Formula & Symmetry & Case & Theory & Atomic volume [A^3/atom] \\
\hline
ScMnNiPt & F-43m, #216 & - & HISS & 15.8 \\
RuGa₂ & Fddd, #70 & under biaxial strain of +2% in the (100) plane & r2SCAN-L & 14.6 \\
LiRhIn2 & Fm-3m & - & DFT (LDA) & 16.1 \\
TaMn3Ge2C2 & P3m1 & - & r2SCAN+rVV10 & 11.9 \\